Calculated properties

## NiNb2O6 (C2/m, monoclinic)
PBEsol results
remark: doubtful
conduction-band effective mass: 4.20 m_0

## BeGeN2 (I-42d)
TM results
remark: doubtful
conduction-band effective mass: 0.37 m_0

## Na2SiSO6 (R3, rhombohedral)
M11-L results
conduction-band effective mass: 0.59 m_0

## Mg2Hg2S3Se (P3m1, trigonal)
PBEsol+D3 results
conduction-band effective mass: 0.10 m_0

## Ba2H2O2ClBr (P3m1, trigonal)
r2SCAN results
conduction-band effective mass: 0.42 m_0

## HgAlInSe4 (I-4, tetragonal)
r2SCAN results
conduction-band effective mass: 0.15 m_0

## Au2SiS3 (Cmc21)
rVV10 results
conduction-band effective mass: 0.44 m_0

## Ba3AsCl3 (Pm-3m, cubic)
LDA results
conduction-band effective mass: 0.33 m_0

## ordered In0.5Al0.5Te (C2/m, monoclinic)
LDA results
conduction-band effective mass: 0.33 m_0

## Cs2VMnF6 (Fm-3m, cubic)
HLE16 results
remark: doubtful
conduction-band effective mass: 3.09 m_0

## BaSrAg2Sb2 (P-3m1, trigonal)
r2SCAN results
remark: doubtful: the gap is so narrow that the bands may be inverted
conduction-band effective mass: 0.29 m_0

## Cs2NaAlBr6 (Fm-3m, cubic)
LDA results
conduction-band effective mass: 0.31 m_0